Calculations on Zr4TiZn [P4/mmm] with GAM yield a calculated band-gap energy of 0.00 eV.
Calculations on the Ag₄TeO₅(001) surface [I4/m] (5.9 Å thick film) with r²SCAN yield a valence band maximum below the vacuum level of 5.11 eV.
Calculations on the Ti₅Mo(110) surface [P-1] (5.3 Å thick film) with mTASK yield a calculated band-gap energy of 0.00 eV.
Calculations on the (010) surface of RbC [Pnma] (4.7 Å film) with HSE06 yield a calculated minimum direct energy gap of 3.054 eV.
Calculations on TaPd₂ [Immm] with rev-vdW-DF2 yield a density of states within about 0.2 eV of the Fermi energy of 0.589 states/eV per atom and a ⟨v_F⟩ of 5.126 10⁵ m/s.
Calculations on Ca₂GaBi₄ [I4/mmm] with SCAN (remark: doubtful) yield a density of states within about 0.4 eV of the Fermi energy of 0.415 states/eV per atom.
With HSE06, we obtain for a (001) film of RuGaO4 (about 8 Å thick ({101} on the underlying tetragonal axes), with S for the outermost O) a calculated band-gap energy of 0.00 eV.
Calculations on a (110)-oriented surface of RhO₂ (rhodium dioxide) [Pa-3] (6.8 Å thick film) with mBEEF yield an E_vac − E_F of 5.92 eV.
With r²SCAN, we obtain for neutral gallium on the phosphorus site (next to 2 Ga and 2 In) in In₄GaP₂As₃ [P1] (supercell of 30 atoms) a calculated max. energy gap near E_F of 0.246 eV and a calculated energy separation between the highest filled and lowest empty states of 0.000 eV.
With r²SCAN, we obtain for the Ta₂RuFe₃(10-10) surface [P6₃/mmc] (4.1 Å thick film) a net magnetization of 1.35 μ_B/atom.
With PBEsol, we obtain for the (010) surface of GdNbO4 [C2/c] (11.0 Å film) a largest atomic spin magnetic moment of 6.870 Bohr magnetons.
With rev-vdW-DF2, we obtain for BiScTe₃ [R3m] a V/N of 31.4 Å3/atom.
Calculations on the Ag₃SF₂(010) surface [Immm] (4.9 Å thick film) with PET-MAD-S 1.6 (machine-learned potential) yield a surface energy γ of 0.47 J/m².
Calculations on Ti₄Rh₅Al [P4/mmm] with MACE-MPA-0 (machine-learned potential) yield a V/N of 14.7 Å3/atom.
Calculations on ZrTiSi [I4/mmm] with PBEsol yield a density of states within about 0.2 eV of the Fermi energy of 0.874 states/eV per atom, a G_VRH of 69.80 GPa, a modulus of elasticity (Hill average) of 179.8 GPa, an elastic stiffness constant C11 of 187.8 GPa, an elastic stiffness constant C12 of 141.8 GPa and an elastic stiffness constant C13 of 78.28 GPa.
With r2SCAN+D3(BJ), we obtain for a two-dimensional structure of InGaS₂ [Cm] (1L) an energy of cleavage of 0.38 J/m².